{"compound": "4H-SiC", "space_group": "P63mc", "system": "Mg on Si's site next to a vacancy of C, 4H polytype, charge -1, spin 1/2, on the hexagonal site of C and the quasi-cubic site of Si, about Cs symmetry, nucleus: Si with 3 C at 1.88 Å, with the most spin", "method": "PBEsol on HSE06 geometries", "remark": "the isotropic part lacks core polarization", "isotropic part of the ²⁹Si hyperfine tensor [MHz]": -278, "²⁹Si dipolar hyperfine coupling T (A∥ = a_iso + 2T) [MHz]": -43.1}
{"compound": "product complex of the gas-phase ligand exchange Pt(MeCp)(CH3)3 + AlH3 → PtH(MeCp)(CH3)2 + AlH2(CH3)", "system": "multiplicity = 1", "method": "PW6B95-D3(BJ)//ωB97X-D3(BJ)", "remark": "not checked against measurements", "H_rel (298 K, separated reactants as zero) [kJ/mol]": -117.0}
{"compound": "gas-phase dissociation GeMe(vinyl) → Ge(vinyl) + CH3", "method": "B2GP-PLYP-D3(BJ)//ωB97X-D3(BJ)", "remark": "not checked against measurements", "bond dissociation energy at 0 K [eV]": 2.74}
{"compound": "trisilylamine adsorbed on bare TiN(111), ending in Ti", "system": "coverage 1.08 per nm², reacted: split into Si3NH7 (on Ti) and 2 × H (on Ti), 2 Si-H bonds opened", "method": "r2SCAN+rVV10", "remark": "this method missed its lab check; the slab's magnetism is unchecked; the slab's magnetism is probably much exaggerated; other products may be lower", "reactive adsorption energy relative to the gas-phase molecule (negative = exothermic) [eV]": -8.83}
{"compound": "a-In–Ga–Zn–O with cation ratio In:Ga:Zn = 1:3:2", "system": "Ga atom (neighbours O at 1.81, 1.82 and 1.84 Å; H at 1.72 Å; nearest metal Zn at 2.94 Å; 1.72 Å from the defect) at an O vacancy holding one H (charge +1; as H on metal; the missing O was bonded to 1 In and 2 Ga; nearest metals Ga at 1.9 Å, Ga at 1.9 Å, In at 2.7 Å, Zn at 3.4 Å and In at 3.5 Å)", "method": "LAK on r2SCAN geometries", "remark": "such values missed their lab check; a learned potential made the glass", "C_Q(⁷¹Ga) [MHz]": 26.7, "EFG tensor asymmetry": 0.67}
{"compound": "Mg/W co-substituted Pca2₁ ZrO2 (Mg on 3.12% of cation sites, W on 3.12% of cation sites)", "system": "fully relaxed Zr30MgWO64 supercell, one special quasi-random structure", "method": "HSE06", "remark": "not checked against measurements", "calculated Eg (counting any defect levels) [eV]": 4.07}
{"compound": "a-SiC:H with 42 at.% H (modeled as Si40C44H60)", "system": "reaction Si-H + HCl → Si-Cl + H2 of one molecule with one Si-H bond, at the bond with the lowest TS energy found", "method": "r2SCAN+rVV10", "remark": "barely checked against measurements; the glass is a bond-switching model; probably about 0.2 eV too low, to judge by coupled cluster on molecules", "ETS − E(lowest state of the molecule beside the bond) [eV]": 0.64}
{"compound": "amorphous Ga2O3", "system": "O atom (of a hydroxyl; neighbours Ga at 1.96 Å (which has 4 O), Ga at 2.15 Å (6 O), Ga at 2.25 Å (5 O); H at 0.979 Å; 0.98 Å from the defect) at interstitial H (charge +1; as a hydroxyl; nearest metals Ga at 2.5 Å, Ga at 2.7 Å, Ga at 2.8 Å, Ga at 2.8 Å and Ga at 2.8 Å)", "method": "LAK with a full core hole on r2SCAN geometries", "remark": "such values missed their lab check; a learned potential made the glass", "O K-edge XANES onset shift (same atom, with defect minus without) [eV]": 1.89, "E_centroid(with defect) − E_centroid(without defect) for the same atom's O K-edge absorption [eV]": 0.85}
{"compound": "P substituting for Si at the coincidence interface of Si-terminated CoSi2(111) with N-terminated WC-type TaN(0001)", "system": "one solute atom per 0.86 nm², matched at 7:12 surface cells, rotated by 10.9°, TaN strained by -2.2% and -2.2%", "method": "RPBE", "remark": "the same calculation in r2SCAN missed its lab check; an idealized interface, with no sites tried inside the TaN; a lower structure may exist; the clean interface may be only metastable; the conductor would break within itself first; the fracture surfaces are metastable", "Rice-Wang embrittlement energy per solute atom, signed negative for embrittlers and positive for cohesion enhancers, solute ending up on the CoSi2 fracture surface [eV]": -0.61}
{"compound": "a-Al2O3 with F coverage of 7.2 nm⁻²", "system": "O atom (bonded to C, and to Al of the surface) of intact adsorbed acetic acid, coverage 0.90 × 10¹⁴ cm⁻²", "method": "PBEsol ΔSCF on r2SCAN+rVV10 geometries", "remark": "its lab check passed, but had no case like this; one small patch, and a learned potential made the glass; the surface is metastable, as it has a lower form", "O 1s XPS binding energy referred to the vacuum level of the surface before adsorption and calibrated to a single measured peak [eV]": 540.05, "O 1s binding energy shift relative to the substrate peak [eV]": 2.31}
{"compound": "amorphous InGaZnO4 with 6.9 × 10¹⁴ OH groups/cm²", "system": "reaction O-H* + BCl3 → O-BCl2* + HCl (first ligand exchange), 1.16 nm² supercell", "method": "rev-vdW-DF2//r2SCAN+rVV10", "remark": "not checked against measurements; includes a rearrangement of the surface; one patch of a glass that a learned potential made; other bonds change too", "E_ads before reaction (negative = bound) [eV]": -2.09}
{"compound": "an O vacancy near the interface of SiO2 on the polar faces of GaN", "system": "2.7 Å into the amorphous SiO2 from interface 2, the N face, (000-1), of GaN against SiO2, at a site bonded to 2 Si", "method": "HSE06", "remark": "one site in one model; this method missed its lab check", "a_iso (29Si, atom with the most spin, q = +1) [MHz]": -1180.6}
{"compound": "the reaction 2 RhCp(CO)2(g) + 11 AlH(CH3)2(g) → Rh2Al9(s) + 2 AlCp(g) + 5/2 C2H2(g) + 4 CO(g) + 2 H2(g) + 17 CH4(g)", "method": "ωB97M-V with measured sublimation enthalpies and rev-vdW-DF2's formation energy of the solid", "remark": "this method missed its lab check", "ΔH(298 K) of reaction [eV]": -10.13}
{"compound": "hexagonal boron nitride", "system": "substitutional W on the B site (WB), μi = μi(pure element) for every species", "method": "HSE06", "remark": "a hybrid suits this metal reservoir poorly; not checked against measurements", "midgap formation energy [eV]": 7.81, "energetically most favorable charge state, Fermi level halfway between VBM and CBM [e]": 1, "defect formation energy of the +2 charge state for EF at the valence band edge [eV]": 4.08, "defect formation energy of the +1 charge state for EF at the valence band edge [eV]": 5.05, "defect formation energy of the 0 charge state for EF at the valence band edge [eV]": 8.12, "defect formation energy of the -1 charge state for EF at the valence band edge [eV]": 11.91}
{"compound": "CH3NH* dissociation to CH3N* + H* at the (10-15) surface of ruthenium", "method": "optB88-vdW//rev-vdW-DF2", "remark": "not checked against measurements", "ΔE of reaction with adsorbates at infinite separation [eV]": -0.17}
{"compound": "amorphous SiO2 with 4.1 OH per nm²", "system": "MoCl5 adsorbed on a full inhibitor layer of trimethoxy(propyl)silane (bound by Si(nPr)(OMe)3 + H* → SiC5H13O2* + CH4O; 2.8 per nm²), 1.45 nm² cell", "method": "optB88-vdW//r2SCAN+rVV10", "remark": "not checked against measurements; one patch of a glass that a learned potential made; the slab has a lower form", "adsorption energy of the intact molecule, negative when bound [eV]": -0.68}